the transition state of the first step in aqueous-phase In-As cleavage of the InAs model compound InCl2(H2O)-AsH2 by H2O (3 further explicit waters, in pure water, hydrolysis; at this point: H transfer) was studied in ωB97M-V/SMD//B3LYP-D4, where its Wiberg bond order (WBO) of the indium–arsenic bond to the leaving group equals 0.76, its IAO charge on the central In atom equals 1.14 e and its leaving-arsenic IAO charge equals 0.14 e. Within ωB97M-V/SMD//B3LYP-D4, TS2 for cleavage of the In–As bond of the InAs model cluster In(OH)2(H2O)-AsH2 by HBr in water (3 further explicit waters, etchant at 1 mol/L, its parts already together, a path on which the metal first binds the new group; at this point: 3 H transfers) is found to have a Wiberg bond order (WBO) of the indium–arsenic bond to the leaving group of 0.75, an IAO charge on the central In atom of 1.22 e and a leaving-arsenic IAO charge of 0.10 e.